{"compound": "YScTe2Se2", "space_group": "P-1", "method": "r2SCAN meta-GGA", "shear modulus G [GPa]": 23, "Young's modulus [GPa]": 59}
{"compound": "RbScF3", "space_group": "R-3m", "method": "r2SCAN meta-GGA", "shear modulus G [GPa]": 29, "Young's modulus [GPa]": 77}
{"compound": "K2NiF5", "space_group": "Pnma", "method": "r2SCAN+U", "shear modulus G [GPa]": 23, "Young's modulus [GPa]": 60}
{"compound": "Cu9Be4AuSi4B2S20", "space_group": "I-4", "method": "r2SCAN meta-GGA", "shear modulus G [GPa]": 48, "Young's modulus [GPa]": 123}
{"compound": "BeF2 (beryllium difluoride)", "space_group": "P42/nmc", "method": "r2SCAN+rVV10", "shear modulus G [GPa]": 35, "Young's modulus [GPa]": 86}
{"compound": "PrScPt4", "space_group": "F-43m", "method": "r2SCAN meta-GGA", "shear modulus G [GPa]": 58, "Young's modulus [GPa]": 157}
{"compound": "Cs4Pd", "space_group": "Im-3m", "method": "r2SCAN+rVV10", "shear modulus G [GPa]": 2, "Young's modulus [GPa]": 7}
{"compound": "ordered FeSe1.5S0.5", "space_group": "Pmn21", "method": "r2SCAN+rVV10", "shear modulus G [GPa]": 110, "Young's modulus [GPa]": 261}